Relaxed structures from a DFT study of these cases:
- Si on Ga's site with added H near the interface of Al2O3 on GaN(0001)
- Si on Ga's site near the interface of Al2O3 on GaN(0001)

They can include metastable forms and reference structures, such as a clean host or a free molecule. Learned potentials proposed many of the starting structures, and made any amorphous part.

A periodic cell (Al52Ga74H5N75O79Si), relaxed in r2SCAN:
286
Lattice="11.4785 0 0 -0.4415 11.47 0 -0.3313 -0.3754 23.6772" pbc="T T T"
N 7.87 5.503 0.05
N 0.797 10.095 0.026
N 8.742 2.461 0.112
N 2.531 4.006 0.079
N 10.953 4.792 0.129
N 6.541 0.178 0.229
N 0.339 1.695 0.185
N 4.754 6.267 0.172
N 1.692 7.059 0.238
N 6.975 8.555 0.156
N 3.911 9.367 0.191
N 10.049 7.835 0.283
N 9.155 10.887 0.286
Ga 5.162 1.488 0.678
Ga 2.163 2.196 0.703
Ga 7.359 3.744 0.681
Ga 2.548 10.63 0.741
Ga 8.302 0.735 0.85
Ga 10.476 3.013 0.769
Ga 4.317 4.472 0.756
Ga 1.228 5.241 0.795
Ga 9.583 6.016 0.819
Ga 6.56 6.753 0.781
Ga 3.485 7.574 0.818
Ga 0.348 8.358 0.806
Ga 5.68 9.831 0.823
Ga 10.967 11.344 0.786
Ga 8.698 9.079 0.899
N 5.185 1.446 2.668
N 2.116 2.203 2.673
N 10.502 2.976 2.72
N 7.402 3.741 2.683
N 4.311 4.496 2.718
N 1.229 5.257 2.735
N 6.533 6.793 2.741
N 0.37 8.335 2.731
N 2.539 10.622 2.707
N 10.951 11.385 2.726
N 8.289 0.697 2.776
N 9.628 6.041 2.779
N 3.433 7.562 2.755
N 8.753 9.083 2.83
N 5.669 9.856 2.755
Ga 5.643 3.221 3.339
Ga 6.509 0.189 3.368
Ga 3.431 0.932 3.353
Ga 0.356 1.702 3.355
Ga 8.727 2.489 3.372
Ga 2.553 3.976 3.359
Ga 10.944 4.749 3.388
Ga 7.851 5.514 3.372
Ga 4.761 6.281 3.371
Ga 1.661 7.041 3.366
Ga 10.117 7.822 3.436
Ga 6.976 8.57 3.413
Ga 3.884 9.36 3.357
Ga 0.782 10.111 3.37
Ga 9.18 10.892 3.398
N 6.516 0.188 5.315
N 3.405 0.906 5.31
N 0.346 1.685 5.314
N 8.735 2.473 5.327
N 5.643 3.231 5.299
N 2.536 3.985 5.319
N 10.932 4.733 5.339
N 7.879 5.549 5.324
N 4.737 6.31 5.323
N 1.561 7.043 5.314
N 3.915 9.363 5.288
N 0.693 10.048 5.312
N 9.168 10.891 5.344
N 10.293 7.873 5.423
N 7.022 8.584 5.355
Ga 5.171 1.441 5.948
Ga 4.312 4.511 5.929
Ga 5.662 9.868 5.95
Ga 11.365 -0.083 5.982
Ga 8.276 0.687 5.965
Ga 2.105 2.19 5.975
Ga 10.501 2.954 5.981
Ga 7.414 3.754 5.953
Ga 1.204 5.243 5.979
Ga 9.662 6.06 5.974
Ga 6.525 6.804 5.955
Ga 3.377 7.611 5.969
Ga 8.814 9.09 5.983
Ga 2.521 10.555 5.987
Si 0.571 8.385 6.06
H 1.98 8.8 6.621
N -0.08 -0.103 7.939
N 8.286 0.668 7.917
N 5.171 1.45 7.895
N 2.089 2.205 7.935
N 10.514 2.945 7.941
N 7.411 3.736 7.902
N 4.311 4.503 7.873
N 9.6 6.01 7.919
N 6.539 6.81 7.899
N 3.44 7.546 7.927
N 0.281 8.292 7.864
N 8.753 9.091 7.928
N 5.624 9.879 7.899
N 2.529 10.655 7.945
N 1.209 5.263 7.95
Ga 8.731 2.449 8.543
Ga 5.632 3.228 8.504
Ga 2.567 3.981 8.539
Ga 4.774 6.286 8.498
Ga 6.966 8.616 8.512
Ga 3.853 9.36 8.535
Ga 6.503 0.199 8.554
Ga 3.42 0.943 8.59
Ga 0.346 1.663 8.626
Ga 10.9 4.742 8.579
Ga 7.837 5.522 8.556
Ga 1.672 7.058 8.564
Ga 10.032 7.777 8.581
Ga 0.787 10.078 8.6
Ga 9.187 10.879 8.578
N 5.627 3.251 10.433
N 4.779 6.314 10.421
N 6.982 8.665 10.446
N 6.48 0.248 10.503
N 3.394 0.93 10.546
N 8.735 2.45 10.481
N 2.594 3.977 10.502
N 7.81 5.531 10.52
N 1.684 7.033 10.544
N 10.063 7.75 10.534
N 3.847 9.374 10.477
N 9.211 10.885 10.523
N 0.341 1.631 10.623
N 10.871 4.74 10.553
N 0.792 10.009 10.562
Ga 1.218 5.217 10.998
Ga 10.471 2.924 11.141
Ga 7.387 3.717 11.051
Ga 4.372 4.553 11.072
Ga 6.507 6.867 11.071
Ga 3.484 7.585 11.078
Ga 8.765 9.109 11.088
Ga 5.625 9.922 11.06
Ga 8.273 0.666 11.177
Ga 5.141 1.52 11.174
Ga 2.117 2.215 11.201
Ga 2.532 10.611 11.198
Ga 9.53 6.017 11.272
Ga 0.329 8.235 11.252
Ga -0.516 11.267 11.291
H 8.309 0.608 12.711
O 1.101 5.035 12.832
O 6.576 7.388 12.834
O 7.314 3.371 12.876
O 4.766 4.777 12.917
O 3.87 7.509 12.884
O 9.071 8.962 12.918
O 5.328 10.002 12.876
O 4.786 1.936 12.952
O 1.833 2.459 13.04
O 10.394 3.006 13.079
O 9.03 6.134 13.132
O -0.25 10.704 13.085
O 2.55 10.837 13.084
O 0.222 7.855 13.158
Al 5.602 3.312 13.746
Al 8.135 7.675 13.659
Al 0.51 3.594 13.788
Al 5.286 8.389 13.803
Al 8.727 2.906 13.884
Al 4.023 6.07 13.914
Al 0.837 6.382 13.935
Al 4.159 10.905 13.937
Al 10.565 9.201 14.066
Al 1.129 11.138 14.297
Al 2.847 2.401 14.517
O 8.653 1.334 14.749
O -0.289 5.237 14.826
O 2.424 6.2 14.762
Al 9.339 5.74 14.911
O 6.962 8.626 14.852
O 5.537 0.47 15.014
O 4.118 3.598 14.997
O 4.242 9.426 14.97
O 5.077 6.863 15.058
O 9.65 7.628 15.1
O 3.048 0.745 15.212
O 0.416 0.786 15.165
O 6.65 2.981 15.228
O 8.976 4.02 15.183
O 0.71 9.628 15.229
O 9.44 10.247 15.212
Al 10.143 0.504 15.364
O 1.36 3.147 15.356
Al 7.024 1.177 15.591
O 7.526 5.945 15.647
Al 7.958 9.643 15.941
Al 6.498 7.322 16.121
Al 7.462 4.225 16.288
Al 4.5 0.844 16.5
Al 2.418 6.495 16.511
Al 0.626 1.975 16.629
Al -0.162 5.066 16.631
O 7.257 11.099 16.56
Al 4.343 3.966 16.724
Al 4.067 9.163 16.66
O 10.326 1.44 16.839
O 2.584 8.221 16.846
O 0.744 6.497 16.907
Al 0.976 9.11 16.889
O 9.727 5.83 16.959
Al 9.621 7.616 17.019
O 7.969 8.274 17.08
O 6.148 1.444 17.209
O 3.814 2.372 17.283
O 5.327 8.059 17.346
O 5.921 4.529 17.366
O 3.229 5.218 17.415
O 10.767 8.909 17.435
O -0.014 3.554 17.506
O 3.976 10.757 17.459
O 8.504 3.822 17.772
Al 9.564 2.462 18.026
Al 7.148 0.373 18.081
O 1.506 1.391 18.11
O 1.557 9.862 18.474
Al 9.059 5.364 18.696
O 8.494 1.194 18.761
Al 3.307 2.327 18.974
O 9.697 7.23 19.003
Al 5.072 7.682 19.062
Al 10.265 9.305 19.119
Al 1.529 -0.016 19.205
Al 5.894 4.643 19.194
O 2.135 3.679 19.35
O 5.905 10.801 19.253
O -0.633 11.022 19.314
Al 0.309 3.475 19.386
O 10.708 4.965 19.443
Al 2.929 5.324 19.375
O 4.65 6.015 19.421
O 3.747 8.817 19.423
O 8.676 10.126 19.353
Al 4.09 10.658 19.359
O 10.565 2.2 19.505
O 1.676 6.646 19.462
O 3.396 0.61 19.6
Al 1.944 8.451 19.649
Al 9.86 0.505 19.682
O 4.811 3.278 19.672
O 7.535 5.21 19.706
Al -0.194 6.67 19.814
O 6.497 8.097 19.938
Al 7.108 9.691 19.868
O 0.115 8.507 20.078
O 1.581 -0.273 21.135
O 6.731 2.087 21.345
O 0.536 3.631 21.314
O 3.048 5.139 21.304
O 3.978 10.626 21.325
O 9.32 0.63 21.416
O 5.808 4.775 21.54
O 2.041 8.656 21.47
O 3.407 2.29 21.551
Al 5.241 2.944 21.56
O 8.963 3.859 21.583
O 10.783 6.32 21.555
O 7.236 9.761 21.638
Al 3.167 0.462 21.677
Al 7.604 5.133 21.654
O 8.019 6.921 21.724
O 4.831 7.646 21.748
O 10.022 9.265 21.735
Al 0.476 9.598 21.758
Al 8.346 2.135 21.901
Al 2.236 3.646 21.868
Al 10.607 4.523 21.923
Al 6.632 8.071 21.893
Al 4.48 5.899 21.988
Al 3.666 9.008 22.013
Al 9.627 7.528 22.137
Al 8.76 10.478 22.145
H -0.01 1.304 22.841
H 6.243 -0.222 22.885
H 1.366 6.704 22.895
N 3.096 0.514 23.651
N 5.265 2.869 23.654

A periodic cell (Al52Ga74H5N75O79Si, charge +2), relaxed in r2SCAN:
286
Lattice="11.4785 0 0 -0.4415 11.47 0 -0.3313 -0.3754 23.6772" pbc="T T T"
N 7.866 5.494 0.045
N 0.788 10.094 0.026
N 8.738 2.458 0.107
N 2.522 4.002 0.06
N 10.947 4.786 0.112
N 6.971 8.554 0.148
N 6.541 0.178 0.217
N 0.333 1.685 0.191
N 4.743 6.268 0.203
N 3.899 9.36 0.219
N 1.692 7.064 0.282
N 10.036 7.83 0.285
N 9.154 10.888 0.288
Ga 5.158 1.482 0.657
Ga 2.155 2.195 0.681
Ga 7.354 3.735 0.662
Ga 4.306 4.446 0.72
Ga 6.574 6.75 0.747
Ga 2.529 10.64 0.716
Ga 8.301 0.736 0.837
Ga 10.471 3.008 0.751
Ga 1.217 5.225 0.765
Ga 9.579 6.002 0.792
Ga 3.485 7.574 0.839
Ga 0.327 8.368 0.783
Ga 5.688 9.836 0.792
Ga 10.963 11.338 0.79
Ga 8.688 9.085 0.878
N 5.183 1.43 2.662
N 2.106 2.209 2.666
N 10.502 2.965 2.714
N 7.399 3.73 2.676
N 4.303 4.456 2.689
N 1.216 5.247 2.727
N 6.558 6.79 2.713
N 0.331 8.348 2.726
N 5.678 9.865 2.736
N 2.513 10.642 2.7
N 8.293 0.694 2.771
N 9.627 6.024 2.765
N 8.732 9.088 2.819
N 10.959 11.366 2.75
N 3.425 7.561 2.881
Ga 3.425 0.956 3.334
Ga 0.354 1.695 3.349
Ga 5.649 3.197 3.323
Ga 2.546 3.972 3.347
Ga 4.832 6.196 3.267
Ga 1.566 7.027 3.292
Ga 3.897 9.46 3.281
Ga 6.521 0.196 3.361
Ga 8.728 2.484 3.362
Ga 10.932 4.729 3.378
Ga 7.857 5.493 3.352
Ga 10.063 7.809 3.376
Ga 6.965 8.568 3.393
Ga 0.785 10.1 3.388
Ga 9.177 10.89 3.389
Ga 3.43 7.569 5.214
N 6.519 0.177 5.312
N 3.403 0.919 5.3
N 0.355 1.663 5.313
N 8.742 2.47 5.32
N 5.641 3.223 5.288
N 2.529 4.007 5.312
N 10.949 4.739 5.335
N 7.867 5.537 5.309
N 4.776 6.259 5.253
N 1.541 7.137 5.342
N 6.994 8.581 5.34
N 3.885 9.394 5.269
N 9.188 10.879 5.339
N 10.22 7.846 5.385
N 0.758 9.949 5.388
Ga 5.183 1.44 5.948
Ga 4.309 4.485 5.928
Ga 8.288 0.686 5.963
Ga 2.098 2.204 5.977
Ga 10.51 2.944 5.98
Ga 7.412 3.74 5.95
Ga 1.208 5.255 6.002
Ga 9.632 6.012 5.973
Ga 6.538 6.801 5.953
Si 0.349 8.321 5.979
Ga 8.765 9.105 5.982
Ga 5.66 9.869 5.964
Ga 2.547 10.615 5.984
Ga 10.937 11.371 6.002
H 3.311 7.707 7.126
N 0.355 8.308 7.766
N -0.07 -0.103 7.942
N 8.296 0.668 7.909
N 5.173 1.45 7.889
N 2.094 2.208 7.93
N 10.521 2.946 7.934
N 7.415 3.742 7.895
N 4.31 4.518 7.862
N 9.611 6.02 7.909
N 6.536 6.816 7.886
N 8.766 9.09 7.916
N 5.632 9.882 7.902
N 2.537 10.627 7.917
N 1.212 5.268 7.954
N 3.411 7.594 8.123
Ga 8.737 2.451 8.547
Ga 5.637 3.232 8.507
Ga 4.799 6.27 8.524
Ga 6.976 8.617 8.529
Ga 6.518 0.212 8.563
Ga 3.421 0.947 8.588
Ga 0.349 1.669 8.639
Ga 2.572 3.981 8.555
Ga 10.896 4.735 8.592
Ga 7.842 5.525 8.563
Ga 1.616 7.038 8.625
Ga 10.051 7.786 8.569
Ga 3.888 9.435 8.617
Ga 0.794 10.09 8.602
Ga 9.192 10.884 8.588
N 5.63 3.258 10.425
N 4.781 6.322 10.427
N 6.99 8.668 10.449
N 6.49 0.254 10.502
N 3.396 0.928 10.533
N 8.741 2.454 10.476
N 2.599 3.982 10.504
N 7.815 5.538 10.515
N 10.083 7.759 10.51
N 3.861 9.393 10.522
N 9.219 10.888 10.521
N 0.346 1.633 10.621
N 10.875 4.742 10.552
N 1.678 7.036 10.568
N 0.8 10.006 10.551
Ga 1.219 5.212 11.023
Ga 7.393 3.721 11.055
Ga 4.378 4.554 11.088
Ga 6.514 6.87 11.09
Ga 3.488 7.595 11.104
Ga 8.777 9.112 11.094
Ga 5.649 9.934 11.096
Ga 8.282 0.674 11.186
Ga 5.146 1.524 11.173
Ga 2.123 2.215 11.21
Ga 10.473 2.925 11.156
Ga 2.531 10.621 11.224
Ga 9.537 6.023 11.278
Ga 0.33 8.244 11.283
Ga -0.51 11.27 11.301
H 8.319 0.604 12.716
O 1.103 5.036 12.843
O 6.588 7.399 12.841
O 4.782 1.943 12.939
O 7.317 3.365 12.869
O 4.782 4.785 12.917
O 3.883 7.516 12.894
O 9.087 8.959 12.912
O 5.344 10.017 12.897
O 1.833 2.458 13.037
O 10.395 3.009 13.08
O 9.041 6.137 13.124
O -0.236 10.704 13.084
O 2.551 10.836 13.09
O 0.227 7.853 13.163
Al 8.147 7.68 13.674
Al 5.605 3.308 13.75
Al 0.509 3.595 13.8
Al 5.299 8.4 13.823
Al 8.723 2.906 13.893
Al 4.039 6.073 13.923
Al 0.846 6.384 13.954
Al 4.158 10.916 13.953
Al 10.572 9.206 14.085
Al 1.134 11.135 14.32
Al 2.848 2.396 14.517
O 8.658 1.333 14.75
O -0.282 5.234 14.832
O 2.44 6.196 14.761
Al 9.348 5.739 14.911
O 6.97 8.634 14.856
O 5.542 0.486 15.014
O 4.122 3.595 14.988
O 4.247 9.436 14.976
O 5.087 6.871 15.066
O 9.647 7.629 15.097
O 3.058 0.734 15.204
O 0.425 0.778 15.192
O 6.661 2.984 15.22
O 8.979 4.026 15.183
O 0.706 9.61 15.229
O 9.442 10.255 15.216
Al 10.149 0.513 15.381
O 1.369 3.141 15.352
Al 7.031 1.182 15.596
O 7.538 5.956 15.646
Al 7.96 9.654 15.948
Al 6.507 7.329 16.131
Al 7.461 4.234 16.281
Al 4.508 0.851 16.503
Al 2.435 6.509 16.506
Al 0.632 1.998 16.644
Al -0.142 5.1 16.64
O 7.257 11.107 16.568
Al 4.33 3.968 16.717
Al 4.079 9.175 16.666
O 10.327 1.488 16.837
O 0.743 6.565 16.856
O 2.608 8.226 16.853
Al 0.972 9.063 16.886
O 9.738 5.835 16.971
Al 9.615 7.618 17.02
O 7.969 8.282 17.087
O 6.149 1.458 17.211
O 3.806 2.373 17.275
O 5.911 4.539 17.348
O 3.209 5.213 17.418
O 5.334 8.069 17.354
O 10.757 8.91 17.435
O 0.046 3.599 17.517
O 3.982 10.767 17.469
O 8.494 3.833 17.773
Al 9.524 2.458 18.037
Al 7.132 0.375 18.085
O 1.516 1.413 18.135
O 1.551 9.85 18.471
Al 9.054 5.369 18.702
O 8.482 1.186 18.771
Al 3.28 2.317 18.958
O 9.691 7.227 19.018
Al 5.067 7.682 19.061
Al 10.264 9.312 19.113
Al 1.528 -0.024 19.199
Al 5.882 4.642 19.168
O 5.9 10.801 19.263
O -0.634 11.029 19.303
Al 0.305 3.473 19.382
O 2.138 3.68 19.392
Al 2.922 5.33 19.375
O 4.643 6.015 19.422
O 3.744 8.815 19.443
O 8.679 10.127 19.375
Al 4.09 10.654 19.364
O 10.551 2.208 19.494
O 10.69 4.961 19.482
O 1.658 6.646 19.451
O 3.395 0.604 19.613
Al 9.86 0.507 19.683
O 4.806 3.279 19.664
O 7.516 5.209 19.705
Al 1.939 8.449 19.651
Al -0.204 6.674 19.827
O 6.487 8.099 19.949
Al 7.106 9.693 19.87
O 0.108 8.516 20.087
O 1.576 -0.282 21.136
O 6.724 2.08 21.346
O 0.522 3.609 21.317
O 3.031 5.157 21.318
O 3.975 10.619 21.346
O 9.327 0.635 21.421
Al 5.234 2.941 21.529
O 2.03 8.639 21.485
O 3.411 2.288 21.558
O 8.947 3.858 21.579
O 5.792 4.773 21.565
Al 7.588 5.127 21.632
O 10.79 6.328 21.574
O 7.233 9.761 21.645
Al 3.164 0.46 21.657
O 8.011 6.913 21.728
Al 0.464 9.591 21.743
Al 2.229 3.641 21.828
O 4.825 7.642 21.772
O 10.019 9.262 21.752
Al 8.342 2.133 21.887
Al 10.596 4.522 21.887
Al 6.627 8.069 21.875
Al 4.468 5.899 21.996
Al 3.655 8.999 22.014
Al 9.617 7.526 22.129
Al 8.759 10.479 22.137
H -0.022 1.284 22.846
H 6.247 -0.215 22.872
H 1.396 6.722 22.937
N 3.09 0.514 23.648
N 5.264 2.858 23.651

A periodic cell (Al52Ga74H5N75O79Si, charge +2), relaxed in r2SCAN:
286
Lattice="11.4785 0 0 -0.4415 11.47 0 -0.3313 -0.3754 23.6772" pbc="T T T"
N 7.857 5.492 0.048
N 0.792 10.085 0.039
N 8.734 2.451 0.112
N 2.518 3.999 0.071
N 10.945 4.781 0.126
N 6.534 0.163 0.235
N 0.331 1.678 0.196
N 4.742 6.259 0.18
N 6.96 8.55 0.161
N 3.897 9.357 0.2
N 1.679 7.054 0.251
N 10.034 7.826 0.297
N 9.152 10.882 0.296
Ga 5.154 1.476 0.661
Ga 2.154 2.19 0.687
Ga 7.348 3.731 0.663
Ga 4.306 4.454 0.732
Ga 2.538 10.622 0.738
Ga 8.294 0.727 0.843
Ga 10.469 3.001 0.756
Ga 1.218 5.233 0.784
Ga 9.57 5.998 0.798
Ga 6.554 6.743 0.762
Ga 3.474 7.565 0.814
Ga 0.335 8.352 0.799
Ga 5.665 9.82 0.82
Ga 10.964 11.328 0.795
Ga 8.68 9.077 0.885
N 5.179 1.427 2.665
N 2.106 2.196 2.671
N 10.5 2.959 2.717
N 7.395 3.723 2.676
N 4.301 4.47 2.703
N 1.22 5.261 2.745
N 6.529 6.78 2.73
N 0.345 8.326 2.743
N 2.529 10.609 2.729
N 8.284 0.682 2.779
N 9.614 6.017 2.769
N 3.42 7.549 2.775
N 8.727 9.076 2.827
N 5.646 9.843 2.769
N 10.957 11.356 2.756
Ga 3.426 0.932 3.329
Ga 0.351 1.687 3.344
Ga 5.639 3.201 3.314
Ga 2.544 3.97 3.339
Ga 7.837 5.491 3.347
Ga 4.766 6.246 3.317
Ga 1.64 7.042 3.35
Ga 6.504 0.178 3.356
Ga 8.722 2.477 3.356
Ga 10.935 4.733 3.37
Ga 10.071 7.8 3.37
Ga 6.954 8.555 3.396
Ga 3.87 9.349 3.354
Ga 0.787 10.085 3.384
Ga 9.173 10.879 3.386
N 6.513 0.165 5.316
N 3.4 0.91 5.304
N 0.348 1.654 5.312
N 8.738 2.461 5.319
N 5.643 3.205 5.285
N 2.522 3.997 5.309
N 10.934 4.728 5.33
N 7.86 5.526 5.31
N 4.749 6.259 5.274
N 3.863 9.325 5.333
N 9.184 10.87 5.342
N 1.53 7.129 5.362
N 10.208 7.843 5.389
N 6.984 8.572 5.354
N 0.751 9.944 5.396
Ga 3.405 7.515 5.825
Ga 8.286 0.678 5.946
Ga 5.18 1.43 5.937
Ga 7.409 3.731 5.941
Ga 4.313 4.469 5.905
Ga 6.521 6.782 5.937
Ga 5.64 9.856 5.941
Ga 2.09 2.2 5.958
Ga 10.504 2.937 5.969
Ga 1.192 5.247 5.98
Ga 9.625 6.007 5.962
Si 0.341 8.311 5.97
Ga 8.756 9.095 5.976
Ga 2.548 10.6 5.96
Ga 10.934 11.362 5.993
N 4.316 4.443 7.849
N 3.403 7.327 7.777
N 0.354 8.317 7.766
N -0.075 -0.104 7.94
N 8.316 0.675 7.901
N 5.174 1.427 7.891
N 2.067 2.225 7.918
N 10.521 2.949 7.929
N 7.418 3.735 7.893
N 1.206 5.265 7.942
N 9.611 6.019 7.903
N 6.534 6.804 7.885
H 3.922 8.181 7.942
N 8.757 9.085 7.919
N 5.643 9.894 7.905
N 2.503 10.68 7.913
Ga 8.749 2.46 8.543
Ga 5.65 3.206 8.505
Ga 2.561 3.988 8.54
Ga 4.82 6.171 8.494
Ga 6.975 8.598 8.533
Ga 6.568 0.249 8.562
Ga 3.394 1.025 8.585
Ga 0.335 1.668 8.635
Ga 10.899 4.737 8.582
Ga 7.849 5.52 8.557
Ga 1.636 7.043 8.559
Ga 10.052 7.781 8.562
Ga 0.774 10.089 8.606
Ga 9.194 10.877 8.585
Ga 3.953 9.858 8.739
N 5.634 3.253 10.425
N 4.783 6.319 10.395
N 6.495 0.254 10.5
N 3.395 0.933 10.531
N 8.746 2.456 10.476
N 2.599 3.986 10.492
N 10.879 4.748 10.545
N 7.817 5.538 10.513
N 1.696 7.051 10.513
N 10.087 7.758 10.504
N 6.992 8.667 10.452
N 3.867 9.417 10.534
N 9.219 10.887 10.52
N 0.345 1.635 10.621
N 0.798 10.011 10.553
Ga 1.224 5.226 11.002
Ga 7.396 3.721 11.056
Ga 4.377 4.55 11.08
Ga 6.514 6.865 11.086
Ga 3.495 7.588 11.065
Ga 8.787 9.108 11.092
Ga 5.689 9.938 11.13
Ga 8.294 0.68 11.19
Ga 5.15 1.525 11.178
Ga 2.116 2.227 11.209
Ga 10.478 2.934 11.156
Ga 9.54 6.024 11.278
Ga 0.337 8.24 11.265
Ga 2.502 10.639 11.252
Ga -0.516 11.275 11.307
H 8.312 0.594 12.719
O 1.108 5.049 12.824
O 6.582 7.41 12.833
O 4.788 1.93 12.944
O 7.318 3.362 12.867
O 4.784 4.785 12.907
O 3.887 7.527 12.859
O 9.085 8.959 12.909
O 5.332 10.038 12.908
O 1.841 2.468 13.033
O 10.4 3.016 13.078
O 9.039 6.14 13.122
O 0.233 7.851 13.141
O -0.24 10.707 13.085
O 2.541 10.833 13.097
Al 8.143 7.682 13.674
Al 5.607 3.304 13.755
Al 0.516 3.61 13.798
Al 5.293 8.417 13.827
Al 8.727 2.913 13.895
Al 4.044 6.087 13.9
Al 0.852 6.391 13.946
Al 4.142 10.947 13.976
Al 10.567 9.203 14.086
Al 1.126 11.124 14.331
Al 2.852 2.391 14.517
O 8.665 1.337 14.745
O 2.45 6.203 14.741
O -0.27 5.233 14.824
O 6.967 8.645 14.85
Al 9.353 5.746 14.914
O 5.558 0.494 15.026
O 4.13 3.588 14.984
O 5.085 6.888 15.048
O 4.241 9.45 14.978
O 9.646 7.636 15.089
O 3.081 0.72 15.186
O 0.434 0.772 15.205
O 6.669 2.988 15.22
O 8.979 4.036 15.179
O 0.698 9.591 15.222
O 9.44 10.262 15.21
O 1.377 3.136 15.343
Al 10.154 0.519 15.385
Al 7.045 1.19 15.606
O 7.533 5.965 15.641
Al 7.96 9.662 15.946
Al 6.504 7.338 16.129
Al 7.46 4.243 16.282
Al 4.525 0.857 16.515
Al 2.45 6.519 16.487
Al 0.635 2.011 16.648
Al -0.13 5.123 16.639
O 7.268 11.116 16.573
Al 4.331 3.971 16.716
Al 4.082 9.186 16.672
O 10.328 1.512 16.829
O 0.746 6.609 16.812
O 2.62 8.229 16.844
Al 0.963 9.025 16.88
O 9.743 5.842 16.954
Al 9.606 7.623 17.028
O 7.962 8.287 17.079
O 6.162 1.468 17.221
O 3.807 2.373 17.27
O 5.91 4.541 17.35
O 3.203 5.216 17.401
O 5.333 8.069 17.351
O 10.743 8.918 17.432
O 0.071 3.619 17.508
O 3.991 10.775 17.475
O 8.498 3.842 17.768
Al 9.52 2.463 18.041
Al 7.138 0.376 18.095
O 1.521 1.411 18.126
O 1.541 9.838 18.46
Al 9.053 5.373 18.701
O 8.488 1.191 18.777
Al 3.278 2.316 18.957
O 9.682 7.223 19.004
Al 5.067 7.683 19.063
Al 10.269 9.328 19.111
Al 1.535 -0.028 19.191
Al 5.88 4.64 19.179
O 5.906 10.801 19.268
O -0.631 11.04 19.297
Al 0.309 3.488 19.381
O 2.139 3.682 19.378
Al 2.916 5.331 19.375
O 4.637 6.015 19.413
O 1.649 6.646 19.436
O 3.742 8.818 19.436
O 8.682 10.131 19.378
Al 4.095 10.657 19.375
O 10.558 2.218 19.487
O 10.693 4.969 19.462
O 3.389 0.601 19.607
Al 1.935 8.45 19.648
Al 9.867 0.516 19.691
O 4.803 3.271 19.661
O 7.519 5.209 19.704
Al -0.214 6.678 19.83
O 6.49 8.099 19.947
Al 7.111 9.691 19.877
O 0.099 8.514 20.085
O 1.574 -0.288 21.136
O 6.723 2.077 21.346
O 0.523 3.623 21.314
O 3.029 5.153 21.308
O 3.973 10.621 21.34
O 9.331 0.636 21.426
Al 5.231 2.935 21.534
O 5.792 4.767 21.545
O 2.029 8.638 21.475
O 3.403 2.285 21.56
O 8.949 3.856 21.584
Al 7.588 5.127 21.637
O 10.776 6.323 21.571
Al 3.157 0.456 21.668
O 8.009 6.915 21.734
O 7.236 9.758 21.651
Al 2.227 3.644 21.844
O 4.824 7.64 21.759
O 10.021 9.262 21.761
Al 0.467 9.588 21.757
Al 8.339 2.131 21.896
Al 10.595 4.519 21.909
Al 6.623 8.068 21.887
Al 4.469 5.895 21.987
Al 3.654 8.999 22.01
Al 9.614 7.526 22.143
Al 8.761 10.479 22.146
H 6.239 -0.244 22.891
H -0.024 1.275 22.851
H 1.357 6.702 22.907
N 3.085 0.504 23.657
N 5.258 2.855 23.653
